First-principles data

Ni$_8$GeSi$_7$ in Pm, monoclinic (+3% uniaxial deformation along [100]) was studied in DFT (PBE), where its average volume per atom equals 12.5 Å^3/atom.
Within hybrid DFT (HSE06), H$_4$PF in P6$_3$mc, hexagonal is found to have a calculated direct gap E$_g$,dir of 7.189 eV.
Mn2CoNi in P4/mmm was studied in DFT (PBE), where its mass density equals 7.790 g/cm³, its nearest-neighbor distance averaged over all atoms equals 2.498 Å, its a-axis lattice constant equals 2.900 Å and its ⟨d⟩ from the Mn site to its 14 NNs equals 2.673 Å.
MgTiNi in P6$_2$22, hexagonal was studied in DFT (PBE), where its a-axis lattice constant equals 5.126 Å and its c-axis lattice parameter equals 12.60 Å.